Calculated properties

- ZrPd2Au (No. 139): LDA lowest optical phonon at the zone centre (negative if imaginary) 127.3 cm⁻¹
- FrScSe2 (P63/mmc): PBEsol formation energy -1.55 eV/atom
- InGaN2 (No. 160), 16 GPa: PBEsol volume 12.3 Å³/atom
- NaRbBi2O4 (C2): M06-HF calculated band gap 9.12 eV
- SiSn (No. 44), [001] axis strained by -4.5%, remaining dimensions unchanged: HSE06 calculated band gap 0.20 eV
- ZrRh2Cu (No. 225): SevenNet-l3i5 (machine-learned potential) bulk modulus 172 GPa
- Mn3Ga2Al (No. 65): r2SCAN+rVV10 density of states within about 0.2 eV of the Fermi level 0.443 states/eV per atom, spin polarisation near the Fermi level -33.80 %, largest spin moment on one atom 2.971 μB
- Ti3NbAl4 (C2): r²SCAN (remark: doubtful) electron-phonon coupling constant λ 0.627, electrons' mean free path at 300 K 1.933 nm
- YAgZnAl2 (No. 107): N12 volume 18.8 Å³/atom
- Ta2InAl (No. 119), in the Zr2InAl lattice: mBEEF density of states within about 0.2 eV of the Fermi level 0.808 states/eV per atom, mean Fermi velocity 3.664 10⁵ m/s
- GaGe2SbSe5 (No. 156), in the ScGe2SbSe5 lattice: HSE06 density of states within about 0.2 eV of the Fermi level 0.161 states/eV per atom
- Y2IrSi (No. 38), uniaxially strained by -2% along [001]: PBEsol density of states within about 0.2 eV of the Fermi level 0.677 states/eV per atom, mean Fermi velocity 3.254 10⁵ m/s, energy relative to the unstrained cell 2.063 meV/atom, uniaxial stress, positive in tension -1.525 GPa